Compound & Space group & System & Method & Remark & Result & experiment \\
\hline
TaCu & Pm$\bar{3}$m, no. 221 & - & PET-OMat-S (machine-learned potential) & without LO-TO splitting & maximum zone-center phonon frequency (no LO-TO splitting) 155 cm-1 & - \\
KLuHf$_2$Se$_6$ & Amm2, no. 38 & - & DFT-PBE & doubtful: the gap is so narrow that the bands may be inverted & hole eff. mass (directional harmonic avg.) 0.752 mₑ & - \\
BiSb$_3$Te$_6$ & - & 2D form & DFT-PBE & doubtful & hole eff. mass (directional harmonic avg.) 0.480 mₑ & - \\
hexagonal YAlO3 & P63/mmc & - & DFT-PBEsol & - & mass per unit volume 4.664 g/cm^3; average nearest-neighbor distance 1.930 Å; lattice parameter a 3.447 Å; lattice constant c 11.34 Å; shortest Al nearest-neighbor distance 1.806 Å & a = 3.678, c = 10.52 Å (hexagonal); YAlO3 (orthorhombic perovskite, Pnma): density 5.35 g/cm³ \\
CSiO$_4$ & F$\bar{4}$3m, no. 216 & - & DFT-PBEsol & doubtful & hole eff. mass (directional harmonic avg.) 1.417 mₑ & - \\
PbTiO$_3$ & Amm2, no. 38 & ε$_{biax}$ = +2% in the (001) plane & PBE+SOC & - & calculated lowest direct band-gap energy E$_{dir}$ 2.452 eV & - \\
TaMoS$_4$ & - & 2D form & DFT-PBEsol & - & electron work function 5.96 eV & - \\
Cr2SbTe2 & P63/mmc & - & hybrid DFT (HSE06) & - & largest local spin magnetic moment μ$_{spin}$ 3.324 μ_B & - \\
TiMoSe$_4$ & P$\bar{6}$m2, no. 187 & +1.5% uniaxial deformation along [0001] & PBE+D3(BJ) & - & D(E) averaged from about 0.2 eV below to about 0.2 eV above E$_F$ 0.219 states/eV per atom; E$_{strained}$ − E$_{unstrained}$ 0.650 meV/atom; uniaxial stress (+ tensile, − compressive) 0.717 GPa & - \\
β-Cu$_2$HgI$_4$ & - & - & GFN1-xTB (tight binding) & - & elastic stiffness coefficient c$_{33}$ 29.98 GPa; elastic stiffness coefficient c$_{44}$ 14.66 GPa; Poisson's ratio ν$_H$ in the Hill approximation 0.243; longitudinal sound speed in the polycrystalline material 2.393 km s⁻¹; transverse acoustic velocity v$_T$ in polycrystalline form 1.394 km s⁻¹; Debye characteristic temperature from elastic data 142.8 K & - \\
SnCSi$_6$ & P$\bar{4}$2m, no. 111 & +2.25% uniaxial deformation along [001] & B3LYP & doubtful: the k-points may have missed a band edge, or a crossing of bands & calculated E$_{gap}$ 0.74 eV & - \\
Ga$_4$AlAs$_5$ & Imm2, no. 44 & - & PBE+D3 & - & hole eff. mass (directional harmonic avg.) 0.097 mₑ & - \\
O3-type NaCrS2 & R-3m & - & B3LYP & - & calculated E$_{gap}$ 2.83 eV & - \\
B$_3$N$_2$As & Imm2, no. 44 & - & rev-vdW-DF2 & - & cell volume per atom 8.3 Å³/atom & - \\
CdSnAsBi & R3m, no. 160 & - & PET-OMAD-S (machine-learned potential) & - & elastic stiffness coefficient c$_{44}$ 5.98 GPa; Poisson's ratio ν$_H$ in the Hill approximation 0.359; longitudinal sound speed in the polycrystalline material 2.857 km s⁻¹; transverse acoustic velocity v$_T$ in polycrystalline form 1.341 km s⁻¹; Debye characteristic temperature from elastic data 141.2 K & - \\
Ni$_6$Ag$_2$BiSb & Pmm2, no. 25 & - & MACE-MPA-0 (machine-learned potential) & - & cell volume per atom 15.9 Å³/atom & - \\